First-principles data

α-SrSiO3, electrons; r²SCAN+SOC; max. power factor/τ (T = 300 K): 2.9 ×10¹⁰ W/(m K² s); max. power factor/τ (T = 600 K): 7.9 ×10¹⁰ W/(m K² s); max. power factor/τ (T = 900 K): 14 ×10¹⁰ W/(m K² s)
beta-LaS2, calculated at 600 K; r²SCAN; 3rd-order/2nd-order force ratio in percent for thermal displacements with classical statistics: 24; four-phonon percentage of the total scattering rate of heat-carrying phonons: 9; off-diagonal contribution to lattice thermal conductivity in percent: 17
tetragonal Ti3Ni4Bi2Sb2 (I-42m), holes; HSE06+SOC; Seebeck coefficient (1e+18 cm⁻³ doping, 900 K): -4 μV/K; Seebeck coefficient (1e+19 cm⁻³ doping, 900 K): 286 μV/K; Seebeck coefficient (1e+20 cm⁻³ doping, 900 K): 296 μV/K; Seebeck coefficient (1e+21 cm⁻³ doping, 900 K): 135 μV/K
orthorhombic WO2F2 (Cmcm), electrons; r²SCAN+SOC; Seebeck coefficient (1e+18 cm⁻³ doping, 300 K): -584 μV/K; Seebeck coefficient (1e+19 cm⁻³ doping, 300 K): -386 μV/K; Seebeck coefficient (1e+20 cm⁻³ doping, 300 K): -189 μV/K; Seebeck coefficient (1e+21 cm⁻³ doping, 300 K): -35 μV/K